Calculated properties

Calculations on an Os_Ni center in nickel disilicide in Fm-3m with r2SCAN yield a Bader charge on Os of -1.92 e, a local magnetic moment on Os of 0 μ_B, a trace of the relaxation volume tensor of 4.7 Å^3 and a nearest Os–Si separation of 2.41 Å. With r2SCAN, we obtain for vacancy-mediated migration of Os in titanium(III) nitride in Fm-3m (substituting for Ti, as a complex with a vacant Ti site) a Bader charge on Os in the most stable configuration of 1.08 e, a magnetic moment of the osmium atom in the minimum-energy configuration of 0 μ_B, a relaxation volume Ω_rel of the lowest-energy state of -2.2 Å^3 and a d_min(Os-N) in the lowest-energy configuration of 2.12 Å.